Computed values

At the r²SCAN+rVV10 level, a neutral silicon vacancy (VSi) (site 4 of 7) in ordered Si0.5Ge0.5 (No. 1) (28-atom cell, Ge-rich) (remark: doubtful: it includes the strain energy of another functional's geometry) shows a formation energy of 3.24 eV.
At the HSE level, a neutral Si-on-Mn antisite in LaYMn4Si4 (P4/mmm) (30-atom cell, from the pure elements) (remark: doubtful: it includes the strain energy of another functional's geometry) shows a formation energy of 0.01 eV.
According to HSE, a neutral Rb interstitial in Rb2NaInF6 (Fm-3m) (30-atom cell, from the pure elements) (remark: doubtful: it includes the strain energy of another functional's geometry) has a formation energy of 4.41 eV.
At the rev-vdW-DF2 level, a neutral zinc vacancy (VZn) (site 2 of 2) in Zn2Hg2SeTe3 (No. 156) (32-atom cell, from the pure elements) (remark: doubtful: it includes the strain energy of another functional's geometry) shows a formation energy of 1.84 eV.